Simulation summary

r²SCAN predicts that Ga1 In8 Pd3 [Pm-3m] has an imaginary dielectric function ε_2 (interband only) at 3 eV of 7.8 and an imaginary dielectric function ε_2 (interband only) at 5 eV of 4.2.